First-principles data

[r2SCAN meta-GGA] sodium platinum silicide Na3Pt10Si5 [R32], Au_{Pt} (site 1 of 3), 1/20 substitution: DOS within ~0.4 eV of E_F = 0.287 states/eV per atom